formula	space group	case	method	calculated band gap E<sub>g</sub> [eV]
ordered YSn<sub>0.5</sub>Ge<sub>0.5</sub>	C2/m	superlattice, 4/4 stacking	r2SCAN+D3(BJ)	0.00